{"formula": "TlHgAsS3", "sg": "Cmce", "case": "(001) surface", "xc": "r²SCAN+rVV10", "surface energy [J/m²]": 0.23}
{"formula": "Al31InSb16P16", "sg": "#5", "case": "(11-1) facet", "xc": "r²SCAN", "surface energy [J/m²]": 0.78}
{"formula": "CsSnSe3", "sg": "P-1", "case": "(010) surface", "xc": "r²SCAN+rVV10", "surface energy [J/m²]": 0.17}
{"formula": "Ag2Mo2O7", "sg": "P-1", "case": "(01-1) surface", "xc": "r²SCAN", "surface energy [J/m²]": 0.38}